Calculated properties

Calculations on AgCrHfS$_4$ in P2/m (+1.6% uniaxial strain along [100]) with r²SCAN yield a net magnetic moment μ of 0.43 μB/atom.

With r²SCAN, we obtain for CsRbPdIBr5 in Imm2, no. 44 (+1.5% shear strain between [010] and [100]) a computed band-gap energy of 0.44 eV.

With LDA, we obtain for Sc2InAlN4 in P2/m an elastic Debye temperature θ$_D$ of 743.1 K.

Calculations on PbBe$_2$Ge$_2$ in P4/nmm (+4.5% uniaxial strain along [100], other dimensions held) with GGA-PBEsol yield a computed band-gap energy of 0.00 eV.

Calculations on an ultrathin sheet of CrSBr with GGA-PBE yield an E$_{vac}$ − E$_{CBM}$ of 5.05 eV.

With GGA-PBEsol, we obtain for Mg$_3$GaN in Pm$\bar{3}$m (remark: without LO-TO splitting) a highest-frequency Γ mode without LO–TO splitting of 498 cm⁻¹.

With WC, we obtain for La2AlRuO6 in P4/mmm (at 3 GPa) a density of states within about 0.2 eV of the Fermi energy of 0.341 states/eV per atom.

Calculations on Pb2Ge5Si5 in Pm with MACE-MPA-0 (machine-learned potential) yield a formation enthalpy of 0.20 eV per atom.

Calculations on PbBiSbTe4 in I-4m2 (at 3 GPa) with r²SCAN yield a volume strain ε$_V$ of -6.426 %.

With PBE+D3(BJ), we obtain for PtSeTe in P3m1 an atomic volume of 21.8 Å³ per atom.

With GGA-PBE, we obtain for Ga$_2$O$_3$ in R$\bar{3}$ (+2.4% uniaxial strain along [0001]) (remark: doubtful: it includes the strain energy of another functional's geometry) an E(ε) − E(0) of -5.441 meV per atom.

Calculations on Rb$_2$FBr in P4/mbm (at 4 GPa) with LDA+SOC yield a computed band-gap energy of 3.79 eV.